- Zn6Cd2SeTe7 (#25): DFT (PBEsol) volume per atom 28.7 A^3/atom
- Si2CGe (#26), V_Si^0 defect (site 2 of 4), 32 atoms/cell: DFT-LDA near-Fermi-level density of states (DOS, window half-width ≈ 0.4 eV) 0.167 states/eV per atom
- La2Rh4ZnGa3 (#115), V_Rh^0 defect (site 2 of 3), 30 atoms/cell: hybrid DFT (HSE06) near-Fermi-level density of states (DOS, window half-width ≈ 0.4 eV) 0.444 states/eV per atom
- ZrTiAs2 (#160): BLYP calculated E_gap 0.00 eV
- SrAs (#187), V_Sr^0 defect (site 2 of 2), in the arsenic-rich limit, using a cell of 32 atoms: hybrid DFT (HSE06) (remark: doubtful: it includes the strain energy of another functional's geometry) E_f 2.43 eV
- CaMnF6 (#149), Mn_i^0 defect, 24 atoms/cell: WC (remark: doubtful) calculated largest spacing between adjacent energy levels near the Fermi level 0.871 eV
- LiCaBi (#62), (1 0 0) slab, thickness t = 3.8 Å: hybrid DFT (HSE06) electron affinity χ 1.88 eV
- MgZnSi2O6 (C2/c), (001) surface, 5.0 Å film: r2SCAN+D3(BJ) electron affinity χ 2.58 eV
- Mo2SeTe3 (#6): DFT-LDA near-Fermi-level density of states (DOS, window half-width ≈ 0.2 eV) 0.314 states/eV per atom
- Ca5Pd4Au (P4/mmm), neutral Ca-on-Pd antisite (next to 8 Ca and 6 Pd), 40-atom cell: DFT (r2SCAN) average displacement of first-nearest-neighbor atoms away from the defect site 0.096 angstrom, largest displacement of a host atom 0.291 angstrom
- SiC (#160), two-dimensional structure, 1L nanosheet: HISS electron affinity χ 2.05 eV; vs experiment: SiC (6H, P63mc): electron affinity 3.45 eV
- Y2PtSi, thin (001)-oriented layer, thickness ≈ 7 Å, indices referred to the ordered cell: BLYP WF 1.73 eV
- ScCuSe2 (#156), (11-20) slab, thickness t = 7.8 Å: r2SCAN+SOC electron affinity χ 3.69 eV
- Sc4SiPS2, (100) film, about 10 Å thick, with Al for the outermost Sc: DFT (r2SCAN) WF 4.42 eV
- BeB2C2 (#59), Li_i^0 defect, 40-atom host supercell, chemical potentials taken from the elemental phases: DFT (r2SCAN) E_f 0.22 eV
- V12IrRh3 (Fm-3): DFT (PBEsol) near-Fermi-level density of states (DOS, window half-width ≈ 0.4 eV) 0.920 states/eV per atom, ΔH_mix relative to V3Ir (Pm-3n) and V3Rh (Pm-3n) 0.183 meV atom⁻¹